First-principles data

Mg4CuZn, film, in (100) orientation,, approx. thickness 13 Å, In instead of the outermost Mg
functional: DFT (LDA)
work function φ: 4.37 eV

(11-20)-oriented Mo2Ru4CuAl surface (R-3m, rhombohedral), 10.6 Å thick film
functional: DFT-HSE06
work function φ: 4.82 eV